{"compound": "trigonal In₂Ga₃AlSb₆", "space_group": "P3m1, No. 156", "method": "DFT-PBE", "computed gap between filled and empty levels [eV]": 0.000}